Computed values

With transition-state theory on ωB97M-V//r2SCAN+rVV10, we obtain for dimethylbis(methylcyclopentadienyl)hafnium adsorbed on a full inhibitor layer of acetic acid (bound by AcOH + OH* → C2H3O2* + H2O; 3.4 per nm²) on amorphous SiO2 with 4.1 OH per nm² (1.45 nm² cell) (remark: not checked against measurements; one patch of a glass that a learned potential made; the slab has a lower form; with estimated vibrations) an Arrhenius activation energy of molecular desorption at 250 °C of 0.87 eV, a log10 k_des (k_des in s⁻¹) for desorption of the intact molecule at 150 °C of 8.0, a log10 k_des (k_des in s⁻¹) for desorption of the intact molecule at 250 °C of 10.0 and a log10 k_des (k_des in s⁻¹) for desorption of the intact molecule at 350 °C of 11.3.